Task: estimate the r²SCAN result for Ge₂As₂S₇ (Pna2₁).
Answer: density 2.36 g/cm³, energy above competing phases 8 meV/atom and cohesive energy 3.39 eV/atom

Task: estimate the r²SCAN result for Na₂AlNbO₅ (Cc).
Answer: density 3.77 g/cm³, energy above competing phases 19 meV/atom and cohesive energy 5.69 eV/atom

Task: estimate the r²SCAN result for Zr2Mo2GeC3 (P63/mmc).
Answer: density 7.69 g/cm³, energy above competing phases 32 meV/atom, cohesive energy 6.71 eV/atom and states at Fermi level 0.54 per eV per atom

Q: What does r²SCAN give for HfMnCo₄ (F4̄3m)?
A: The density is 10.12 g/cm³, the energy above competing phases is -23 meV/atom, the cohesive energy is 5.01 eV/atom and the states at Fermi level is 1.07 per eV per atom.

Q: What does r2SCAN+rVV10 give for Cs₄Si₄Te₃Se₇ (P2₁3)?
A: The density is 3.85 g/cm³, the energy above competing phases is 37 meV/atom and the cohesive energy is 3.56 eV/atom.

Q: What does r²SCAN give for Sr2Bi2MgTi3O12 (C2)?
A: The density is 6.42 g/cm³ and the cohesive energy is 5.74 eV/atom.

Task: estimate the r2SCAN+rVV10 result for Cs2AgTaTe4 (Fddd).
Answer: density 5.49 g/cm³, energy above competing phases -1 meV/atom and cohesive energy 3.67 eV/atom

Q: What does r²SCAN give for Ir₄Si₃As (Pm)?
A: The density is 13.11 g/cm³, the energy above competing phases is 58 meV/atom, the cohesive energy is 6.28 eV/atom and the states at Fermi level is 0.26 per eV per atom.

Q: What does r2SCAN+rVV10 give for In₂ZrSe₃ (P2₁/m)?
A: The density is 5.69 g/cm³, the energy above competing phases is 39 meV/atom and the cohesive energy is 4.19 eV/atom.

Q: What does GGA-PBEsol give for W4B3 (Imm2)?
A: The density is 16.08 g/cm³, the energy above competing phases is 21 meV/atom and the states at Fermi level is 0.31 per eV per atom.

Q: What does r2SCAN+rVV10 give for Sr₄SiBi₄ (P4̄3n)?
A: The density is 6.22 g/cm³, the energy above competing phases is 52 meV/atom and the cohesive energy is 3.39 eV/atom.

Task: estimate the r²SCAN result for Sc₄Tc₃Ni (Im3̄m).
Answer: density 6.68 g/cm³, energy above competing phases 167 meV/atom, cohesive energy 5.09 eV/atom and states at Fermi level 1.23 per eV per atom

Q: What does r²SCAN give for Sc4CON2 (R-3m)?
A: The density is 4.18 g/cm³, the energy above competing phases is 52 meV/atom, the cohesive energy is 6.62 eV/atom and the states at Fermi level is 0.16 per eV per atom.

Q: What does GGA-PBEsol give for Au3Si4P4H (R3m)?
A: The density is 5.77 g/cm³ and the energy above competing phases is 32 meV/atom.

Q: What does r²SCAN give for ScTiB₄ (P6/mmm)?
A: The density is 4.07 g/cm³, the energy above competing phases is 7 meV/atom, the cohesive energy is 6.58 eV/atom and the states at Fermi level is 0.22 per eV per atom.

Task: estimate the r²SCAN result for In3S4 (Fd-3m).
Answer: density 4.65 g/cm³, energy above competing phases 74 meV/atom, cohesive energy 3.39 eV/atom and states at Fermi level 0.32 per eV per atom

Measurements on Sm3CuGeS7 (P63) find a density of 5.382 g/cm³ (hexagonal, calculated from X-ray cell).
Q: What does HSE give for Sm3CuGeS7 (P63)?
A: The density is 5.31 g/cm³ and the energy above competing phases is -44 meV/atom.

Q: What does r²SCAN give for Na₅Pr₄Ge₄O₁₆F (I4̄)?
A: The density is 4.92 g/cm³ and the energy above competing phases is 2 meV/atom.

Task: estimate the vdW-DF-cx result for HfSe₂S (P2₁/m).
Answer: density 7.06 g/cm³ and energy above competing phases -16 meV/atom

Q: What does r2SCAN+rVV10 give for (NO2)W2F13 (P-1)?
A: The density is 4.69 g/cm³, the energy above competing phases is 30 meV/atom and the cohesive energy is 4.50 eV/atom.

Q: What does r²SCAN give for LiPd₂Al₄ (R3̄m)?
A: The density is 5.05 g/cm³, the energy above competing phases is -2 meV/atom and the states at Fermi level is 0.29 per eV per atom.

Q: What does r²SCAN give for K₄TaNb₃(BO₃)₈ (R3̄) (no spin)?
A: The density is 3.60 g/cm³ and the cohesive energy is 6.41 eV/atom.

Task: estimate the r²SCAN result for half-Heusler TaCoSb.
Answer: density 11.53 g/cm³, energy above competing phases 214 meV/atom, cohesive energy 5.16 eV/atom and states at Fermi level 0.95 per eV per atom

Task: estimate the r2SCAN+rVV10 result for LaMnTe₄ (P4/nmm).
Answer: density 6.01 g/cm³, cohesive energy 3.97 eV/atom and states at Fermi level 0.121 per eV per atom

Q: What does r²SCAN give for LuCoTe (F-43m)?
A: The density is 10.26 g/cm³, the energy above competing phases is 267 meV/atom and the cohesive energy is 4.45 eV/atom.

Task: estimate the HSE result for SrAgAlSb2 (P3m1).
Answer: density 5.39 g/cm³ and energy above competing phases 125 meV/atom

Q: What does r²SCAN give for LiNbO3-type ZnGeO3 (R3c)?
A: The density is 6.48 g/cm³, the energy above competing phases is 81 meV/atom and the cohesive energy is 4.43 eV/atom.

Task: estimate the r²SCAN result for AgCu₂Sc₃S₆ (P31m).
Answer: density 4.07 g/cm³, energy above competing phases 22 meV/atom and cohesive energy 4.82 eV/atom

Q: What does r²SCAN give for ReMn2CuSi5 (Imm2)?
A: The density is 7.82 g/cm³, the energy above competing phases is 75 meV/atom and the cohesive energy is 4.80 eV/atom.

Q: What does r2SCAN+rVV10 give for CsGa₅Sb₆ (P4₂/nnm)?
A: The density is 5.34 g/cm³, the energy above competing phases is 24 meV/atom and the cohesive energy is 2.98 eV/atom.

Task: estimate the r2SCAN+U result for Cs4FeSbO6 (Amm2).
Answer: density 5.42 g/cm³ and energy above competing phases 44 meV/atom

Task: estimate the r2SCAN+U result for BaMn₂O₃ (Immm).
Answer: density 5.75 g/cm³